DFT results

Within the study of adsorption in BEEF-vdW (on RPBE's structures), Ag7Al (201) (P4/mmm) (slab: large) is found to have a spread of the adsorption energy of H2O over BEEF-vdW's ensemble of 0.25 eV, a spread of the adsorption energy of NH3 over BEEF-vdW's ensemble of 0.26 eV and a spread of the adsorption energy of H2O less that of NH3 over BEEF-vdW's ensemble of 0.03 eV.